First-principles data

rev-vdW-DF2 predicts that the (100) facet of tetragonal LaIrGe<sub>3</sub> (I4mm) (11.2-Å-thick slab) (remark: doubtful: it includes the strain energy of another functional's geometry) has a surface energy of 1.1 J/m².
SevenNet-l3i5+D3(BJ) (machine-learned potential) predicts that the (10-10) facet of wurtzite indium antimonide (3.9-Å-thick slab) has a surface energy of 0.4 J/m².
EAM (force field) gives the (010) facet of monoclinic NiCu<sub>3</sub> (C2/m) (6.3-Å-thick slab) a surface energy of 2.4 J/m².
LDA gives the (11-20) surface of Cd2PI (R3m) (8.7 Å film) (remark: doubtful: it includes the strain energy of another functional's geometry) a surface energy of 0.4 J/m².
PET-MAD-S 1.6 (machine-learned potential) predicts that the (100) facet of orthorhombic Ta<sub>2</sub>CN (Imm2) (7.4-Å-thick slab) has a surface energy of 3.3 J/m².
PET-OMat-S (machine-learned potential) predicts that the (11-20) surface of GaAlNP (P3m1) (5.2 Å film) has a surface energy of 0.7 J/m².
vdW-DF-cx predicts that the (110) facet of zinc-blende boron antimonide (5.5-Å-thick slab) (remark: doubtful: it includes the strain energy of another functional's geometry) has a surface energy of 1.5 J/m².
Buckingham (force field) predicts that the (001) facet of orthorhombic titanium dioxide (Pnma) (18.1-Å-thick slab) has a surface energy of 0.7 J/m². As measured, TiO2 (rutile, P42/mnm) has a mean surface energy of 2.2 J/m² (calorimetry).
PET-OMat-S (machine-learned potential) gives the (11-20) facet of TiP-type hafnium phosphide (7.3-Å-thick slab) a surface energy of 1.6 J/m².
r²SCAN gives the (110) facet of cubic potassium hexafluorosilicate (Fm-3m) (5.8-Å-thick slab) (remark: doubtful: it includes the strain energy of another functional's geometry) a surface energy of 0.2 J/m².
LDA gives the (010) surface of NaNO2 (Imm2) (8.1 Å film) a surface energy of 0.5 J/m².
r²SCAN gives the (010) facet of orthorhombic cadmium antimonide (Pbca) (4.1-Å-thick slab) a surface energy of 0.3 J/m².
GGA-PBE predicts that the (100) facet of orthorhombic In<sub>3</sub>PAsSb (Imm2) (4.4-Å-thick slab) has a surface energy of 0.3 J/m².
MACE-MPA-0 (machine-learned potential) gives the (0001) facet of hexagonal HfZr<sub>3</sub> (P6<sub>3</sub>/mmc) (10.2-Å-thick slab) a surface energy of 1.5 J/m².
PET-OMAD-S (machine-learned potential) gives the (110) facet of rock-salt lead selenide (13.1-Å-thick slab) a surface energy of 0.4 J/m².
GGA-PBE gives the (11-20) surface of Si2CGe (P3m1) (6.9 Å film) (remark: doubtful: it includes the strain energy of another functional's geometry) a surface energy of 0.3 J/m².
GGA-PBE gives the (001) facet of B20 rhenium monosilicide (7.1-Å-thick slab) (remark: doubtful: it includes the strain energy of another functional's geometry) a surface energy of 2.5 J/m².
GGA-PBE gives the (11-20) facet of β-tellurium trioxide (7.6-Å-thick slab) a surface energy of 1.0 J/m².
GGA-PBE predicts that the (110) facet of zinc-blende cadmium sulfide (F-43m) (12.6-Å-thick slab) has a surface energy of 0.4 J/m².
rigid-ion Morse (force field) predicts that the (10-10) facet of trigonal MgZn<sub>5</sub>O<sub>6</sub> (P31m) (9.7-Å-thick slab) has a surface energy of 1.3 J/m².
PET-OMat-S (machine-learned potential) predicts that the (0001) surface of layered hexagonal AlN (P63/mmc) (10.5 Å film) has a surface energy of 0.8 J/m².
SevenNet-0 (machine-learned potential) gives the (11-20) facet of trigonal TiMoC (P3m1) (6.0-Å-thick slab) a surface energy of 2.6 J/m².
GGA-PBE gives the (010) facet of monoclinic Sb<sub>4</sub>Se<sub>3</sub>Te<sub>3</sub> (C2/m) (8.3-Å-thick slab) (remark: doubtful: it includes the strain energy of another functional's geometry) a surface energy of 0.2 J/m².
LDA predicts that the (001) facet of rock-salt scandium nitride (Fm-3m) (8.9-Å-thick slab) (remark: doubtful: it includes the strain energy of another functional's geometry) has a surface energy of 1.6 J/m².